Computed values

| crystal | system | method | remark | peak absorption cross section at the oxygen K edge (1st peak out of 3) [Mb] | O K-edge XANES peak height (absolute cross section, 2nd of 3 peaks) [Mb] | O K-edge absorption cross section at the 3rd of 3 peaks [Mb] |
|---|---|---|---|---|---|---|
| amorphous InGaZnO4 (cooled at 270 K/ps) | O atom (of a hydroxyl; neighbours Zn at 2.09 Å (which has 4 O), In at 2.28 Å (6 O), In at 2.52 Å (6 O); H at 0.977 Å; 0.98 Å from the defect) at interstitial H (charge +1; as a hydroxyl; nearest metals Zn at 2.4 Å, Zn at 2.6 Å, In at 2.7 Å, Ga at 3.0 Å and In at 3.0 Å), 1 eV broadening, energy scale calibrated to ZnO's measured peak | LAK with a full core hole on r2SCAN geometries | not checked against measurements; a learned potential made the glass; includes a lasting rearrangement of the glass | 1.04 | 1.09 | 0.41 |